{"formula": "bare monoclinic ZrO2(-111)", "case": "reaction TiCl4 → TiCl3* + Cl* (dissociative adsorption), 1.33 nm² cell", "xc": "r2SCAN+rVV10", "final-state Ti–O bond length (new bond) [Å]": 1.78, "final-state Cl–Zr bond length (new bond) [Å]": 2.92}
{"formula": "amorphous Ta2O5 with 4.7 OH per nm²", "case": "reaction O-TiCl3* + H2O → O-TiCl2(OH)* + HCl (co-reactant's ligand exchange; following O-H* + TiCl4 → O-TiCl3* + HCl; the grafted Ti is bonded to two O and one OH of the surface), 1.27 nm² cell", "xc": "r2SCAN+rVV10", "remark": "one patch of a glass that a learned potential made", "final-state Ti–O bond length (new bond) [Å]": 1.79}